Calculated properties

[r2SCAN] BaW₆Br₃Cl₁₁ (space group P31c): magnetic moment per atom = 0.00 μB per atom